DFT results

At the r2SCAN with spin-orbit coupling level, Bi2SeS2 (R3m) shows a VB-edge spin splitting Δ_v from r2SCAN of 46 meV, a r²SCAN linear spin-splitting constant α_VBM of 0.96 eV Å, a Rashba contribution to the spin texture at the valence band edge (r2SCAN) of 100 %, a single-axis spin fraction at the valence band edge in r²SCAN of 50 % and an overall single-axis fraction of the VBM spin texture (r2SCAN) of 50 %.
At the r2SCAN with spin-orbit coupling level, bismuth tellurium iodide (P3m1, No. 156) shows a VB-edge spin splitting Δ_v from r2SCAN of 213 meV, a CB-edge spin splitting Δ_c from r2SCAN of 291 meV, a linear spin-splitting coefficient at the conduction band minimum (r2SCAN) of 3.15 eV Å, a Rashba character of the spin texture around the conduction band minimum in r²SCAN of 100 % and a fraction of the CBM spin texture along a single axis (r2SCAN) of 50 %.